Calculated properties

compound & case & method & remark & result \\
\hline
polar orthorhombic (Pca21) ZrO2 with Al on 6.25% of the cation sites and Ta on 6.25% of the cation sites & (001) film at -2% biaxial strain, one quasi-random Zr28Al2Ta2O64 cell & r2SCAN meta-GGA & not checked against measurements & computed bandgap (counting any defect levels) 4.14 eV \\
polar o-ZrO$_2$ co-doped on the cation sublattice with Y (3.12%) and Ta (3.12%) & stress-free, one quasi-random Zr30YTaO64 cell, uniform polarization reversal with oxygen crossing the cation planes, through Pbcm & HSE06 on r2SCAN+rVV10 geometries & - & computed bandgap (at the transition state) 5.30 eV \\